First-principles data

[MACE-MPA-0 (machine-learned potential)] rhombohedral Al4NiPt3 (R3, no. 146), +2.4% (0001) biaxial strain: energy relative to the unstrained cell = 14.47 meV/atom, mean in-plane stress, positive in tension = 6.513 GPa
[DFT (PBEsol)] orthorhombic ordered Ta0.25Nb0.75P (Pmm2, no. 25), +2.4% (010) biaxial strain: energy relative to the unstrained cell = 17.28 meV/atom, mean in-plane stress, positive in tension = 7.406 GPa